DFT results

- Re diffusion along the Rh(111)/Al-terminated α-Al₂O₃(0001) coincidence interface, 3:1 coincidence cell, rotation angle 30°, Al₂O₃ strained by -2.2% and -2.2%: RPBE (remark: the same calculation in r2SCAN missed its lab check; an idealized interface; not relaxed in its magnetic state; the cell's two interfaces act on each other across the thin layer) activation energy in the easiest direction minus the bulk value -0.71 eV, Q_gb − Q_v + E_seg (minimum over directions, E_seg < 0 for segregation) -0.96 eV
- Si self-diffusion along the Σ5 (001) twist grain boundary in diamond-cubic Si, defect charge state 0: DFT (r2SCAN) (remark: not checked against measurements; not relaxed in its magnetic state) activation energy in the easiest direction minus the bulk value -0.86 eV